[DFT (PBEsol)] Hf2NiRh in P4/mmm, No. 123: mean density of states in a window of roughly ±0.2 eV centred on E_F = 0.936 states/eV per atom
[PBEsol+U] LiScO2 in R-3m (remark: doubtful): hole eff. mass (directional harmonic avg.) = 1.130 m₀
[r²SCAN+rVV10] SrPb2Br6 in R-3m, No. 166: hole eff. mass (directional harmonic avg.) = 1.843 m₀
[DFT-LDA] Lu3ScSb4 in Pm-3m, No. 221, uniaxially strained by +3% along [111]: applied uniaxial stress (σ > 0 for tension) = 1.795 GPa